First-principles data

I1 Sb1 Zn1 (#63) / r2SCAN+D3(BJ) / volume 33.8 Å³ per atom
NaAgGaAlO4 (I-4) / HSE06 / calculated band gap 2.87 eV
auricupride (AuCu$_{3}$), point defect As$_{Cu}$, site fraction 1/24 / HSE06 / density of states within about 0.4 eV of the Fermi level 0.250 states/eV per atom
barium silicide (#12), (010)-oriented surface, 4.2 Å slab / r2SCAN / work function 3.89 eV
manganese iron silicide MnFeSi$_{2}$ (#4) / PBEsol / volume 10.9 Å³ per atom
cobalt nickel silicide Co$_{4}$NiSi$_{10}$ (#139), point defect Ir$_{Co}$ (site 2 of 2), doped with 25% iridium / HSE06 / density of states within about 0.4 eV of the Fermi level 0.210 states/eV per atom
Zr4NbGa3 (I4/mcm) / BLYP (remark: doubtful: it includes the strain energy of another functional's geometry) / formation energy -0.40 eV per atom
As2 Ga1 In6 P5 (#8), neutral point defect Ga$_{As}$ (site 2 of 2), 42-site supercell / r2SCAN / mean outward shift of the defect site's first shell of neighbours -0.011 Å / largest shift of a host atom 0.115 Å
Mn-Co-Pt-Ni compound MnCo$_{3}$Pt$_{7}$Ni$_{5}$ (#44), point defect Al$_{Pt}$ (site 4 of 7), doped with 14.3% aluminum / PBEsol+DMFT / largest lasting moment of a d shell in the paramagnet 3.248 μB / largest instantaneous moment of a d shell 3.471 μB
Mg-Pd-Au compound Mg$_{4}$Pd$_{5}$Au (#123), (101)-oriented surface, 12.6 Å slab / PBEsol / surface energy 1.57 J/m²
La2Pd4AgSb3 (P-4m2), neutral Sb vacancy (5-fold site), 30-atom cell, from the pure elements / r2SCAN / formation energy 2.34 eV
Au2 Li1 O4 P1 (#82) / PBEsol / formation energy -1.21 eV per atom
Pt2PdCu3 (P4/mmm), (110) surface, 5.8 Å film / LDA (remark: doubtful: it includes the strain energy of another functional's geometry) / surface energy 2.45 J/m²
CdHg4ZnS6 (Cm), (010) surface, 12.2 Å film / r2SCAN / surface energy 0.25 J/m²
Ca1 Cl1 Cs2 I3 (#71), (010)-oriented surface, 9.1 Å slab / HSE06 / surface energy 0.13 J/m²
zirconium cobalt carbide ZrCoC (#189), (10-10)-oriented surface, 15.4 Å slab / r2SCAN / work function 3.32 eV
ZrNbSn (I4/mmm) / r2SCAN / lattice constant a 4.045 Å / lattice constant c 15.57 Å / density 7.895 g/cm³ / mean distance to the nearest neighbour 2.898 Å / shortest distance between two atoms 2.860 Å
Sr-Pt-Al compound SrPtAl$_{2}$ (#166), (11-20)-oriented surface, 4.3 Å slab / PBEsol / mean distance to the nearest neighbour 2.626 Å / distance between the film's outermost nuclei 3.137 Å / shortest distance between two atoms 2.444 Å
Ti3Mo5 (C2/m), (010) surface, 6.7 Å film / r2SCAN / work function 4.70 eV
Cd1 Pb4 S3 Te2 (#71) / r2SCAN / electron effective mass 0.20 electron masses
KN3 (R-3m) / PET-OMat-S (machine-learned potential) / lowest optical phonon at the zone centre (negative if imaginary) 123.3 cm⁻¹
potassium hexachloroniobate(IV) (#128), neutral point defect V$_{Nb}$, 36-site supercell / HISS / density of states within about 0.4 eV of the Fermi level 0.359 states/eV per atom
L12 Co$_{3}$Pd / PBEsol+SOC / magnetic moment 1.39 μB per atom
O6 Ra2 Sb1 Sc1 (#225) / PBEsol / volume 14.3 Å³ per atom
Ti3RhPt2 (P4/mmm), (101) surface, 10.9 Å film / HSE06 / work function 4.32 eV
Mn-Co-Ni compound Mn$_{6}$Co$_{5}$Ni (#71), (001)-oriented surface, 12.0 Å slab / HISS / calculated band gap 0.00 eV
willemite-type zinc orthogermanate / HSE06 / calculated widest gap near the Fermi level 4.066 eV / calculated gap between filled and empty levels 4.066 eV; vs expt.: band gap = 4.6 eV (willemite)
Al2 La8 S1 Sb2 Se3 (#12) / PBEsol / formation energy -1.33 eV per atom
Co7Pt6 (R-3m) / MACE-MPA-0 (machine-learned potential) / shear modulus (Hill average) 52.88 GPa / Young's modulus (Hill average) 147.8 GPa / elastic constant C11 325.3 GPa / elastic constant C12 213.4 GPa / elastic constant C13 172.2 GPa / elastic constant C33 388.4 GPa
Ta-Mo compound Ta$_{3}$Mo$_{5}$ (#107), (100)-oriented surface, 11.2 Å slab / r2SCAN / surface energy 2.98 J/m²
rubidium chromium hydride Rb$_{2}$CrH$_{5}$ (#123) / HSE06 (remark: not the ground state) / lattice constant a 6.293 Å / lattice constant c 3.675 Å
titanium tantalum boride TiTaB$_{3}$ (#63), neutral point defect V$_{Ta}$, supercell size: 50 atoms, reference: pure elements / optB88-vdW (remark: doubtful: it includes the strain energy of another functional's geometry) / formation energy 4.40 eV